Calculated properties

formula, space group, functional, powder SHG coefficient [pm/V], max. d_SHG (all polarizations parallel) [pm/V], Miller's ratio [pm/V]
Na₆O₅Pb, "I4mm, tetragonal", r2SCAN meta-GGA, 2.73, 4.37, 0.221